DFT results

LAK predicts that HfSiC$_2$ [P3m1] (remark: doubtful: it includes the strain energy of another functional's geometry) has a formation energy of -0.19 eV/atom. PBE gives GaSc$_3$C [Pm$\bar{3}$m] (on the lattice of Sc3SnC) (remark: doubtful) a density of states within about 0.2 eV of the Fermi level of 0.162 states/eV per atom.